Calculations on orthorhombic Ru1 Tm1 Zn1 in Imma with DFT-r2SCAN yield a formation energy from the elements of -0.4 eV per atom.

Calculations on trigonal Cl2 S1 Sr2 in P-3m1 with HSE06+D3 yield a formation energy from the elements of -2.6 eV per atom.

With DFT-r2SCAN, we obtain for Zr4C3 in C2/m a formation energy from the elements of -0.8 eV per atom.

Calculations on triclinic F6 In2 Mn1 in P-1 with r2SCAN+U yield a formation energy from the elements of -2.7 eV per atom.